Within SevenNet-l3i5 (machine-learned potential), BaCu2As2 (I4/mmm) is found to have a volume of 21 Å³/atom. Within DFT (r2SCAN), CoAu₂CuSn₄ (No. 10) (under uniaxial strain of +1.5% in the [001] direction) is found to have a volume of 20 Å³/atom. Within hybrid DFT (HSE06), Ru₄Ge₃C (No. 146) (remark: doubtful: the step to a band edge, which was taken from another method's bands, may not hold here) is found to have a calculated direct band gap of 0.690 eV. Within DFT (PBE), Bi5SbAs6 (Cm) (on the lattice of Sn5SbAs6) is found to have a calculated band gap of 0.0 eV. Within DFT (PBE), TaMnCoAl (No. 216) is found to have a lowest zone-center optical phonon frequency (negative if imaginary) of 199.0 1/cm. Hf₃Cu₄As₂ (No. 189) was studied in DFT (r2SCAN), where its density of states N(E) averaged over approximately EF ± 0.2 eV equals 0.340 states/eV per atom. CdMg₂ZnO₄ (No. 38) ((001) in-plane biaxial strain of +1.2%) was studied in PET-OMAD-S (machine-learned potential), where its volume equals 14 Å³/atom. TiWC2 (R-3m) was studied in WC, where its volume equals 10 Å³/atom.